{"formula": "Sn₃S₄Se₂", "sg": "C2/m, no. 12", "case": "2D slab, 2 layers", "xc": "HSE06@PBE", "ionization potential [eV]": 6.6}